Computed values

the reaction HI* → H* + I* on Ru(0001) precovered with 0.6 cymene per nm² (1.59 nm² cell, cymene: p-cymene) was studied in rev-vdW-DF2 (remark: this method missed its lab check on clean surfaces' barriers; the path may rise further; only an estimate, as no saddle converged), where its reverse barrier height, E_b,rev, from products at infinite separation on the surface equals 2.44 eV.